First-principles data

Calculations on B19 TiAu (at 5 GPa) with DFT (PBEsol) yield a longest distance from Ti to its first shell of neighbours of 2.895 Å and a change in volume of -3.017 %.
Calculations on tetragonal TiMn2P2 in I4/mmm with optPBE-vdW yield an energy of formation of -0.64 eV per atom.
With r2SCAN meta-GGA, we obtain for orthorhombic Ru4PtCu3Al8 in Amm2 a density of states within about 0.4 eV of the Fermi level of 0.290 states/eV per atom.
With DFT (PBEsol), we obtain for monoclinic Cd3Hg4SSe6 in Cm an energy of formation of -0.35 eV per atom.